beta-Si3N4 in P63/m, interstitial Na, charge +1, no free-carrier scattering, averaged over directions / r2SCAN + T-matrix and Boltzmann transport (remark: this method missed its lab check on dopants that give free carriers; the defect's scattering is probably a little low; this method makes the pure crystal's conductivity far too high; rough, as an atom is too loosely held to be harmonic) / lattice contribution to the thermal conductivity at 300 K with 1 × 10¹⁷ defects per cm³ 205 W/(m K) / phononic thermal conductivity at 300 K with 1 × 10¹⁸ defects per cubic centimeter 204 W/(m K) / lattice thermal conductivity (LTC) with 1 × 10^19 defects/cm^3 at T = 300 K 195 W/(m K) / κ_latt(300 K) at a defect concentration of 1×10²⁰ cm⁻³ 149 W/(m K) / κL at 300 K with 1 × 10²¹ defects/cm³ 67.5 W/(m K)
O adsorbed on clean Nb(110), coverage 1.1 nm⁻², removal of one surface atom as Nb(g), 0.92 nm² supercell / RPBE//r2SCAN+rVV10 (remark: not checked against measurements; an upper bound) / removal energy at the easiest site found, with any ligands taken from the surface 7.28 eV
wurtzite GaN in P63mc, Be on Ga's site next to Cd on Ga's site, in its lowest form at each charge / HSE (remark: not checked against measurements) / V_rel (q = -1, EF = VBM) 1.4 Å³ / trace of the relaxation volume tensor for q = -1, EF at the CBM -4.7 Å³ / rate of change of the formation energy with equibiaxial tensile strain in (001), charge -1, Fermi level at the top of the valence band 13 meV/% / rate of change of the formation energy with uniaxial-stress tensile strain along [100], q = -1, Fermi energy at the valence band edge, lowest value over orientations -16 meV/% / max. dE_f/dε over orientations (uniaxial stress ∥ [100], tensile ε > 0, q = -1, EF = E_VBM) 15 meV/%
Pca2₁ ZrO2 with 12.5% Ti on the cation sites, on a (001) polar-phase template at 0% epitaxial strain, in its own energetically favored orientation, one Zr28Ti4O64 quasirandom configuration / r2SCAN+rVV10 (remark: not checked against measurements) / energy above the polar Pca2_1 film 0.0 meV per formula unit
amorphous In-Ga-Zn-O (In:Ga:Zn = 1:3:6), H atom (neighbours Zn at 1.63 Å (which has 3 O), Zn at 1.72 Å (3 O); nearest O at 2.50 and 2.62 Å) at interstitial H (charge -1; as H on metal; nearest metals Zn at 1.6 Å, Zn at 1.7 Å, Zn at 2.8 Å, Zn at 2.8 Å and Ga at 2.9 Å) / LAK on r2SCAN geometries (remark: such values missed their lab check, which had only other elements; a learned potential made the glass; usually not the lowest form at this charge; includes a lasting rearrangement of the glass) / ²H quadrupolar coupling constant (C_Q) 0.057 MHz / asymmetry ηQ of the quadrupole coupling tensor 0.58
Si in Fd-3m, no. 227, undissociated screw dislocation with interstitial Ru at its core,, Burgers vector 1/2⟨110⟩, line along ⟨110⟩, core structure: glide set, reconstructed with a double period, one defect per 15.4 Å of line / r²SCAN (remark: not checked against measurements) / ε(0/-1) − E_VBM in the bulk 0.77 eV
H diffusion along the coincidence interface of Rh(111) with two sheets of graphene, commensurate 13:16 surface cells, θ = 13.9°, ε(graphene) = -1.6%, -1.6% / rev-vdW-DF2 (remark: the same calculation in r2SCAN missed its lab check; an idealized interface) / [-101] diffusion activation energy, migration plus any defect formation 0.17 eV / [1-21] diffusion activation energy, migration plus any defect formation 0.17 eV / minimum activation energy over directions, referenced to bulk diffusion -0.22 eV / activation enthalpy of s·δ·Dgb relative to volume diffusion, lowest-energy direction -0.98 eV
Si on Se's site in free-standing monolayer 1T-HfSe2 / r2SCAN+rVV10 (remark: a lower bound, as the guest's own compounds aren't counted; not checked against measurements) / energy of formation when neutral, hafnium-rich, taking silicon from its diamond-structure crystal 2.53 eV / energy of formation when neutral, selenium-rich, taking silicon from its diamond-structure crystal 4.73 eV
bare hexagonal La2O3(0001), ordered monolayer of the amine C8H19N (R-NH2 → RNH2*, R = octyl), 3.74 molecules per square nanometre, with 2 in the computational cell / rev-vdW-DF2 (remark: this kind of calculation missed its lab check; such tilts were far too large) / average tail tilt angle from the surface normal 53 °
alpha-Al2O3 in R-3c, no. 167, S-vacancy pair (SO–VO), in the lowest-lying minimum on its diffusion path / r²SCAN (remark: a rival form or path lies close; not checked against measurements) / lowest principal value of the force dipole tensor at defect charge q = 0 (positive when it dilates the crystal) 14.3 eV / intermediate principal elastic dipole component, charge 0 (sign convention: positive = expansive) 18.0 eV / largest eigenvalue of the defect force-dipole tensor at charge 0 (positive when the defect expands the lattice) 28.0 eV
nickel thermal ALD on Ni(111), precursor NiCl2, second reactant HI, third reactant H2, doses: 10 Pa for 2 s then 100 Pa for 10 s then 100 Pa for 10 s, with 5 s purges / a mean-field microkinetic model on rev-vdW-DF2 (worse than guessing on published processes) (remark: this model missed its lab check; growth may be false or begin too cold, as the functionals may put it too far downhill; no growth of Ni; growth may be false, as a reactant would probably just condense) / net Ni atom uptake per ALD cycle at 100 °C 0.021 atoms/nm²
Sc–O scission reaction between H3PO4 and a water-solvated scandium silicate cluster (Sc(OH)2(H2O)-OSi(OH)3), 3 additional explicit H₂O, etchant at 1 mol L⁻¹, path starting with binding of the new group at the metal center / ωB97M-V/C-PCM//B3LYP-D4 (remark: this method missed its lab check; includes the metal's uptake of water; the metal may hold too few waters; forms with a further bridge, which can be much lower, were left out) / free energy of the pre-reaction complex with respect to the isolated reactants at 25 °C -78.0 kJ/mol / G(TS1) − G(separated reactants) for Sc–O formation at 25 °C -60.7 kJ/mol / relative Gibbs energy of intermediate 1 (bond intact, new group other than H2O on the metal center, 25 °C, separated reactants = 0) -126.4 kJ/mol / relative Gibbs energy of TS2 (hydrogen transfer, 25 °C, separated reactants as zero) -87.2 kJ/mol / Gibbs free energy of the second intermediate (bond intact, new non-water ligand on the metal) relative to the separated reactants at 25 °C -94.5 kJ/mol / TS3 free energy vs. free reactants (Sc-O bond rupture, 25 °C) -73.0 kJ/mol
4H-SiC in P63mc, no. 186, B-O pair (BSi–OC), 4H polytype, charge state 0, point group Cs / PBEsol at r2SCAN's lattice / ⟨d(B–C)⟩ over 3 C neighbors of the defect B 1.639 Å / ⟨d(O–Si)⟩ over 3 Si neighbors of the defect O 1.852 Å
Si-site Cu at the (101) twin boundary in NiSi (MnP structure type), Si substitutional site, 2.6 Å off the boundary plane, 1 solute/1.01 nm² / r²SCAN (remark: not checked against measurements) / impurity segregation energy with respect to a substitutional lattice site in bulk NiSi (negative if bound) 0.35 eV
gas-phase dissociation NbHEt4 → NbHEt3 + C2H5 / ωB97M-V//ωB97X-D3(BJ) (remark: not checked against measurements) / bond dissociation energy at 0 K 1.86 eV
amorphous-phase Zn2SiO4, reaction Si-O + NH3 → Si-NH2 + H-O of one molecule with one Si-O bond, attack at Si with 4 O nearest neighbors, breaking a typical 1.64 Å bond to O, which has 1 Si and 2 Zn neighbors and bond angles of 121° and 125° with that bond / r2SCAN+rVV10 (remark: barely checked against measurements; a learned potential made the glass; other bonds change too; probably about 0.2 eV too low, to judge by coupled cluster on molecules; the search is unsure in glasses with a metal; the highest of 2 saddles; includes the molecule's move from another atom, where it may react more easily; a higher saddle may lie on the way) / activation energy relative to the molecule's lowest-energy state next to the bond 1.37 eV
baddeleyite (ZrO2), Ga-Ga pair (GaZr–GaZr), charge -2, atom: O with 1 Ga at 1.96 Å and 2 Zr at 2.14 to 2.17 Å, 2.0 Å from the defect / PBEsol ΔSCF on r2SCAN geometries (remark: such values missed their lab check) / O 1s binding energy shift with respect to the corresponding site in the pristine bulk -0.77 eV / O 1s binding energy minus its site-averaged value in the defect-free lattice -0.54 eV
Si-site Ga near the a-SiO2/a-InGaZnO4 interface, z = 5.7 Å into a-SiO2 (z = 0 at interface 2), bonding neighbors: 4 O / HSE (remark: one site in one model; a metastable level; involves a charge at which the stack's own anions bond to each other; this method missed its lab check) / +1/0 trap level above the valence band edge of amorphous InGaZnO4 1.46 eV / (+1/0) charge transition level below the CBM of amorphous InGaZnO4 1.16 eV / +1/0 trap level above the valence band edge of amorphous SiO2 2.24 eV / (+1/0) charge transition level below the CBM of amorphous SiO2 5.23 eV
the third transition state in the aqueous cleavage of the Si-N bond of Si(NHSiH3)2(NH2)-NH2 (a cluster model of silicon nitride) by OH⁻ with N(CH3)4⁺, 3 further explicit waters, etchant at 1 mol/L, its parts already together, associative path; at this point: Si-N breaks / ωB97M-V/SMD//B3LYP-D4 / bond order (Wiberg) of the Si–N linkage to the departing fragment 0.18 / IAO charge on the central Si atom 1.74 e / IAO charge on the leaving N -0.82 e
atomic H adsorbed on Al-terminated θ-CuAl2(001) precovered with 2.2 Me-amd per nm², 1.83 nm² cell, Me-amd: N,N'-dimethylacetamidinate / RPBE//rev-vdW-DF2 (remark: the same calculation in rev-vdW-DF2 missed its lab check on clean surfaces; the layer has a lower arrangement that the search missed) / formation energy relative to H2(g) -0.12 eV
HfO2 in Pca21, no. 29, Al-vacancy pair (AlHf–VO), charge 0, spin 1/2, on the O site with 4 Hf at a mean 2.18 Å, about C1 symmetry, nucleus: O with 4 Hf at 2.12 to 2.32 Å, 4.12 Å from the atom with the most spin / DD-PBE0 on HSE06 geometries (remark: the electron may be partly the host's own; the sign means little, as η is near 1) / electric quadrupole interaction constant eQV_zz/h of O-17 -1.16 MHz
amorphous In-Ga-Zn oxide (In:Ga:Zn = 1:4:1), O vacancy (charge +1; the missing O was bonded to 2 Ga and 1 Zn; nearest metals Ga at 1.7 Å, Zn at 1.7 Å, Ga at 2.9 Å, Ga at 3.1 Å and Ga at 3.3 Å) / HSE06 on r2SCAN geometries (remark: not checked against measurements; a learned potential made the glass; this form is never the stable one in HSE06) / standard deviation of the complete electron paramagnetic resonance line shape from hyperfine coupling to indium, gallium and hydrogen nuclei 100.2 mT / standard deviation of the full EPR spectrum due to In, Ga and H hyperfine splittings excluding the largest-contributing nucleus 6.6 mT / spin-density participation ratio normalised to a cell of about 170 atoms 0.029
Ni at the (11-23)[1-100] symmetric tilt grain boundary in hcp Ru, one solute atom per 0.83 nm² / r²SCAN (remark: not checked against measurements; the host has moments that may be an artifact) / surface binding energy of the solute relative to a substitutional site in bulk Ru, negative for binding, for the site inherited from the cleaved boundary -0.80 eV
amorphous In-Zn oxide (In:Zn = 1:3), Zn atom (bonded to 4 O; 2.80 Å from the defect) at an O vacancy holding one H (charge -1; as H on metal; the missing O was bonded to 2 In and 2 Zn; nearest metals Zn at 2.1 Å, In at 2.2 Å, In at 2.3 Å, Zn at 2.8 Å and Zn at 3.0 Å) / LAK on r2SCAN geometries (remark: such values missed their lab check; a learned potential made the glass; it may ionize in a larger cell; metals trap two of the electrons, and in HSE06 such forms are almost never as stable as charge +1) / ⁶⁷Zn quadrupole coupling constant (C_Q) -24.5 MHz
NbN in P-6m2, no. 187, Cr at the Nb position (CrNb) / r²SCAN / partial charge on chromium from Bader analysis 1.08 e / Cr magnetic moment 0.57 μB / defect relaxation volume -5.0 Å³ / shortest Cr-N interatomic distance 2.19 Å / shortest Cr-Nb interatomic distance 2.84 Å
amorphous gallium zinc oxide with an atomic Ga:Zn ratio of 1:5, Ga atom (neighbours O at 1.82, 1.83 and 1.85 Å; nearest metal Zn at 2.68 Å; 2.71 Å from the defect) at an O vacancy holding one H (charge 0; as H on metal; the missing O was bonded to 1 Ga and 2 Zn; nearest metals Zn at 1.8 Å, Zn at 2.1 Å, Zn at 2.7 Å, Ga at 2.7 Å and Zn at 2.8 Å) / r²SCAN (remark: not checked against measurements; a learned potential made the glass; this method's Ga and In couplings were 30 to 70% too small in two measured radicals; the isotropic part lacks core polarization; this form is never the stable one in HSE06) / Fermi contact term of the ⁶⁹Ga nucleus 806 MHz / ⁶⁹Ga principal HFCC (smallest in magnitude) 754 MHz / intermediate-magnitude principal component of the gallium-69 hyperfine interaction 765 MHz / ⁶⁹Ga hyperfine coupling Azz (largest-magnitude principal value) 898 MHz
aqueous [Y(C6H4O2)2(H2O)4]⁻, square antiprismatic, singlet, ligand bound by 4 phenolic O; ligand, in any protonation state: catecholate / ωB97M-V/SMD//B3LYP-D4 with no outer waters / IAO charge on Y 1.33 e / mean intrinsic atomic orbital charge per catecholate ligand -1.38 e / average IAO charge per water ligand 0.11 e / highest IAO charge on any H atom 0.428 e
(Y, V)-codoped t-HfO2 (P42/nmc) with dopants on 6.25% and 6.25% of cation sites, respectively, fully relaxed, single Hf28Y2V2O64 SQS / GGA-PBEsol (remark: not checked against measurements; the tetragonal cell is distorted, and is tetragonal only on average) / average high-frequency dielectric constant ε∞ 5.26
amorphous In-Ga-Zn-O (In:Ga:Zn = 3:2:1), O atom (neighbours Ga at 1.84 Å (which has 4 O), In at 2.12 Å (5 O), In at 2.21 Å (6 O); 2.47 Å from the defect) at an O vacancy (charge 0; the missing O was bonded to 2 In and 2 Ga; nearest metals Ga at 1.7 Å, Ga at 1.8 Å, In at 2.0 Å, In at 2.4 Å and In at 3.5 Å), broadening of 1 eV, energy axis shifted so the ZnO peak matches experiment / r2SCAN with half a core hole (remark: such values missed their lab check; a learned potential made the glass; includes a lasting rearrangement of the glass) / photon energy at which the O K-edge absorption cross section first reaches 0.25 Mb 531.59 eV / absorption-weighted mean photon energy ⟨E⟩ at the O K edge from 528 to 548 eV 538.48 eV / O K-edge XAS peak position (1st of 3 peaks) 534.6 eV / absorption peak position E_peak at the O K edge (peak 2 of 3) 537.8 eV / O K-edge photoabsorption peak location (no. 3 of 3) 539.1 eV
alpha-cristobalite SiO2 (101) surface carrying 4.9 × 10¹⁴ single silanols/cm², band of the bend of OH bonded to Ru (one mode per cell) at the reacting site after the step O-Ru(C5H5)* + H2O → O-Ru(OH)* + CpH (earlier: RuCp2 binds at O-H and loses Cp as CpH), 1.6 nm² surface cell / r2SCAN+rVV10 (remark: such values missed their lab check in r2SCAN+rVV10; the product may have lower forms) / harmonic vibrational frequency 876 1/cm
amorphous gallium zinc oxide with an atomic Ga:Zn ratio of 2:1, metal with a share of the trapped electrons at an O vacancy holding one H (charge -1; with two electrons trapped on metals) / r²SCAN (remark: such values missed their lab check; a learned potential made the glass; some sites may ionize in a larger cell; some sites include a lasting rearrangement of the glass) / magnitude of the strongest ⁷¹Ga NMR quadrupolar coupling C_Q among 40 such Ga sites 41.8 MHz / 1σ spread of the ⁷¹Ga NQCC (C_Q, absolute value) across 40 Ga-occupied sites 6.6 MHz / mean absolute value of the quadrupole coupling C_Q of ⁷¹Ga at the 3 sites bonded to 2 O atoms and 1 H atoms 32.5 MHz / mean ⁷¹Ga NQCC magnitude C_Q, averaged over the 32 sites bonded to 3 O 24.2 MHz / mean absolute value of the quadrupole coupling C_Q of ⁷¹Ga at the 3 sites bonded to 3 O atoms and 1 H atoms 21.6 MHz
gas-phase MoOCl4 + CH3C(O)OH ⟶ MoO(CH3C(O)O)Cl3 + HCl / CCSD(T)//ωB97X-D3(BJ) (remark: the same calculation in ωB97M-V missed its lab check on activation energies; its basis overbinds saddles with such heavy atoms, so the barrier is probably too low) / 298 K activation enthalpy for the singlet channel measured from the separated-reactant asymptote -13.8 kJ/mol